First-principles data

formula  symmetry  system  method  remark  result
hafnium triselenide  P21/m  substitutional niobium impurity at the hafnium site (Nb_Hf), 1 in every 8 substituted  vdW-DF-cx  -  density of states within about 0.4 eV of the Fermi level 0.183 states/eV per atom
YZr2Zn(110) surface  P4mm  film 9.3 angstroms in thickness  r²SCAN+SOC  doubtful: it includes the strain energy of another functional's geometry  surface energy 1.31 J/m2
La2PtSn2  C2/m  (010) surface, 7.0 Å film  HSE  doubtful: it includes the strain energy of another functional's geometry  surface energy 1.19 J/m2
La3NiInS7  P63  Cl substituting for S (site 1 of 3), 1 in 14  GAM  not the ground state; doubtful: it includes the strain energy of another functional's geometry  substitution energy -0.56 eV